With a mean-field microkinetic model on r2SCAN+rVV10//rev-vdW-DF2 (worse than guessing on published processes), we obtain for Mo thermal ALD on Mo(110) with MoCl$_{5}$ as the precursor and HCHO as the co-reactant (doses: 10 Pa for 2 s then 100 Pa for 10 s, with 5 s purges) (remark: this model missed its lab check; saturation is unsure, as dense layers rebuild the surface; no growth of Mo, with solid MoCl2 favoured; that may be false, as this functional puts deposition too far uphill) a net per-cycle Mo growth at 100 °C of 0.00 atoms/nm² and a net per-cycle Mo growth at 200 °C of 0.00 atoms/nm².